- rutile SnO2 (space group P42/mnm), Ga substituting for Sn (Ga(Sn)), charge 0, spin 1/2, about C2v symmetry, nucleus: Sn with 6 O at 2.05 to 2.09 Å, 4.84 Å from the atom with the most spin, mean of 4 alike: DD-PBE0 on HSE06 geometries (remark: the isotropic part lacks core polarization) isotropic component of the tin-119 hyperfine tensor 12.3 MHz, anisotropic part (A∥ − a)/2 of the ¹¹⁹Sn hyperfine interaction -0.68 MHz